DFT results

When Ca2AlGaAs2O2 (space group Cm) is calculated with r2SCAN+D3(BJ) (remark: doubtful: it includes the strain energy of another functional's geometry), the E_mix (ref. CaAlAsO and CaGaAsO, both P63mc) is 1.052 meV atom⁻¹.